| formula | space group | system | method | remark | calculated energy band gap [eV] |
|---|---|---|---|---|---|
| TaMoN | P4/nmm | (110) surface plane, 6.5-Å-thick slab | HSE12s | - | 0.0 |
| Mn₂Ag₂AlS₆ | - | slab model of the (010) surface, film thickness ~10 Å, plane indexed on the ordered lattice, Se replacing the outermost S atoms | HSE06 | doubtful: the cells may be in different spin or electronic states, so their differences needn't come from the stated change | 0.7 |
| ZrSHCl | R3m | - | HSE06+D3 | - | 3.1 |
| Co₃Ga₂Al | P4/mmm | - | HSE06 | - | 0.0 |
| Au₂SbTe | R3̄m | - | mTASK | - | 0.0 |
| TaCo6Al5 | Cmmm | (010) surface, 12.2 Å film | HSE06 | - | 0.0 |
| La₂Y₄Sn₃O₂ | I4/mmm | - | vdW-DF2 | - | 0.0 |
| YSI | Pmmn | two-dimensional (2D) nanosheet, 2-layer | HSE06+D3 | - | 3.7 |
| La3AuZn2 | P4/mmm | (110) surface, 5.3 Å film | HISS | - | 0.0 |
| BaSrCrO₄ | P2₁/m | (010) surface plane, 11.5-Å-thick slab | HSEsol | - | 2.9 |
| Hf₂CN₄ | P3̄m1 | (112̄0) surface plane, 3.5-Å-thick slab | PBEsol | - | 1.6 |
| EuI₂ | Pnma | - | PBEsol | - | 0.7 |